DFT results

When Sc3GaN4 in Cmmm (-0.5% biaxial strain in the (010) plane) is calculated with GGA-PBEsol, the lowest optical-branch frequency at the BZ center (negative for an imaginary mode) is 89.57 1/cm.
When vacancy-ordered double perovskite Rb2SeBr6 in Fm-3m is calculated with LDA, the volume per atom is 28.7 Å³ per atom.
When CGe3Si2 in Imm2, no. 44 ([010], [100] shear strain component = +2.25%) is calculated with GFN1-xTB (tight binding), the electronic DOS in a window of about ±0.2 eV centered on the Fermi energy is 0.029 states/eV per atom, the energy relative to the unstrained structure is 1.017 meV atom⁻¹ and the tangential stress is 0.742 GPa.
When Au2InSb in Pm, no. 6 (uniaxial strain ε = +1.5% along [010]) is calculated with HSE06 (remark: doubtful: it relaxed to a cell whose proportions differ from the given one's by over 8%), the volume per atom is 22.0 Å³ per atom.
When SSe3Ta4Zr4 in I4mm, no. 107 is calculated with vdW-DF3-opt2, the calculated energy gap is 0.00 eV.
We ran r²SCAN on CLa3Sn in Pm-3m, no. 221 and found that its electronic DOS in a window of about ±0.2 eV centered on the Fermi energy is 0.481 states/eV per atom, its Drude plasma energy ħω_p averaged over directions is 3.013 eV and its orientation-averaged ρλ product is 24.48 10⁻¹⁶ Ω m².
We ran r2SCAN+D3(BJ) on Cs2GaScO4 in P2/m (remark: without LO-TO splitting) and found that its highest Γ-point phonon frequency is 527 1/cm.
When Sc3S2 in R-3m (-1.2% uniaxial strain along [0001]) is calculated with HSE06, the electronic DOS in a window of about ±0.2 eV centered on the Fermi energy is 0.583 states/eV per atom.
We ran GGA-PBEsol on AlHBr in Immm (on the lattice of TlHBr) and found that its mean nearest-neighbour distance is 2.013 Å.
When Al4C2MnV3Y2 in Fmmm, no. 69 is calculated with GGA-PBEsol (remark: not the ground state; without LO-TO splitting), the highest Γ-point phonon frequency is 692 1/cm.
We ran PET-MAD-S 1.6 (machine-learned potential) on Ag4AuSn in C2, no. 5 (uniaxial strain ε = -3.6% along [001]) and found that its lowest optical-branch frequency at the BZ center (negative for an imaginary mode) is 58.67 1/cm.
We ran r²SCAN on Pb3S4Sn in R-3m, no. 166 (under 2 GPa) and found that its unit-cell edge length a is 4.151 Å, its unit-cell parameter c is 40.69 Å, its crystallographic density Dx is 7.127 g/cc, its mean nearest-neighbour distance is 2.926 Å, its d_min(Pb–first shell) is 2.949 Å and its distance from lead to the furthest atom in its first coordination sphere is 2.956 Å.